Crystal & Space group & Method & Calculated density [g/cm3] & Decomposition energy (negative if stable) [meV per atom] & Atomisation energy per atom [eV per atom] \\
\hline
elpasolite-type K2LiFeF6 & Fm-3m & DFT-r2SCAN & 3.33 & -24 & 4.31 \\
triclinic Li$_5$Ti$_4$Nb$_5$SiO$_{25}$ & P1, #1 & DFT-r2SCAN & 3.94 & 74 & 6.26 \\